Simulation summary

Mg3SeTe2 (P-3m1) by MACE-MPA-0 (machine-learned potential) => elastic constant C44 27.35 GPa
Mg5Zn3S7Se (P3m1) by PET-OMat-S (machine-learned potential) => elastic constant C44 18.80 GPa, Hill-averaged Poisson ratio 0.332, vL (polycrystal) 5.492 km s⁻¹, transverse sound velocity vt of the polycrystalline aggregate 2.753 km s⁻¹, θD^el 325.9 K
NaGdGa6 (P4/mmm) by MACE-MPA-0 (machine-learned potential) => elastic constant C44 25.85 GPa, Hill-averaged Poisson ratio 0.266, vL (polycrystal) 3.536 km s⁻¹, transverse sound velocity vt of the polycrystalline aggregate 1.996 km s⁻¹, θD^el 245.0 K
Hf3Ge3N8 (R3) by PET-OMat-S (machine-learned potential) (remark: doubtful: the cell is unstable against strain in DFT) => elastic constant C44 43.19 GPa, Hill-averaged Poisson ratio 0.412, vL (polycrystal) 4.962 km s⁻¹, transverse sound velocity vt of the polycrystalline aggregate 1.920 km s⁻¹, θD^el 271.2 K
CsRbSnF6 (P3m1) by PET-MAD-S 1.6 (machine-learned potential) => elastic constant C44 14.58 GPa, Hill-averaged Poisson ratio 0.279, vL (polycrystal) 3.178 km s⁻¹, transverse sound velocity vt of the polycrystalline aggregate 1.759 km s⁻¹, θD^el 222.4 K
TaSi2C3 (P3m1) by SevenNet-l3i5 (machine-learned potential) => elastic constant C44 48.69 GPa
4H-Si (P63/mmc) by PET-OMat-S (machine-learned potential) => elastic constant C44 57.95 GPa, Hill-averaged Poisson ratio 0.213, calculated Vickers hardness (empirical relation) 9.660 GPa, vL (polycrystal) 8.762 km s⁻¹, transverse sound velocity vt of the polycrystalline aggregate 5.293 km s⁻¹, θD^el 637.3 K; vs experiment: Si (Fd-3m): longitudinal speed of sound 9.05 km/s, transverse speed of sound 5.35 km/s (298 K, isotropic average from elastic moduli); Si (diamond cubic, Fd-3m): Poisson's ratio 0.28 (300 K, (100) orientation); Si (diamond, Fd-3m): Knoop hardness 1150 kgf/mm² (300 K), Debye temperature 650 K (0 K)
Li2VNbO6 (R-3) by MACE-MPA-0+D3(BJ) (machine-learned potential) => elastic constant C44 95.24 GPa, Hill-averaged Poisson ratio 0.247, vL (polycrystal) 7.970 km s⁻¹, transverse sound velocity vt of the polycrystalline aggregate 4.619 km s⁻¹, θD^el 705.7 K